Formula	Space group	Functional	Result
orthorhombic Sr2Cu2GaAlO7	Ima2, No. 46	r²SCAN	calculated smallest direct gap 1.38 eV
PbZrO3	Pba2	r²SCAN	K/μ 2.12; v_l 5.03 km/s; transverse sound velocity 2.70 km/s; Debye-averaged speed of sound 3.02 km/s; T_D 367 K; minimum lattice thermal conductivity 0.97 W/(m K)
hexagonal Y2Au3Ga6 intermetallic	P-62m, No. 189	r²SCAN	electron occupation of the 4p subshell per gallium atom 2.3; occupied Ga 4p band centre relative to E_F -3.55 eV
rhombohedral Mg4Ag intermetallic	R-3m, No. 166	r²SCAN	nearest-neighbour Mg–Ag distance 2.89 angstrom; nearest-neighbour spacing d(Mg–Mg) 3.13 angstrom
SrAuIn4	Pmma	r²SCAN	ε′(633 nm) -13; imaginary relative permittivity (2nk) at 633 nm 26
orthorhombic Co3Pd5 intermetallic	Cmmm, No. 65	r²SCAN	electron occupation of the 3d subshell per cobalt atom 7.6; occupied Co 3d band centre relative to E_F -2.70 eV; electron occupation of the 4d subshell per palladium atom 9.3; occupied Pd 4d band centre relative to E_F -3.09 eV
HfTi2AlC	P4/mmm	r²SCAN	maximum ρλ over the transport axes 15.1 ×10⁻¹⁶ Ω m²
W3O8	P2/c	r2SCAN+U	G-modulus 43.7 GPa; Young's modulus (Y) 118 GPa; ν 0.35; crystallographic density D_x 8.41 g cm⁻³; K 129 GPa; universal anisotropy factor A_U 0.65
hexagonal Sc6RuSn2 intermetallic	P-62m, No. 189	r²SCAN	mean atoms-in-molecules (AIM) basin volume for Sc 13.5 Å3; mean atoms-in-molecules (AIM) basin volume for Ru 41.0 Å3; mean atoms-in-molecules (AIM) basin volume for Sn 40.4 Å3
Sc3MgAu4	R-3m	r²SCAN	volume-normalised absorption cross-section of a small spherical particle in water over 400–700 nm 29 μm²/μm³; volume-normalised absorption cross-section of a small spherical particle in water over 700–1350 nm 5.2 μm²/μm³
trigonal sodium radium rhodium fluoride (NaRaRhF6)	P312, No. 149	HSE06	calculated E_gap 4.66 eV
tetragonal FeIr2 intermetallic	I4/mmm, No. 139	r²SCAN	average imaginary part of the interband relative permittivity (800–2500 nm) 88